{"formula": "cesium tetraiodoaluminate", "sg": "#180", "xc": "DFT-PBE", "magnetization M [Bohr magnetons per atom]": 0.0}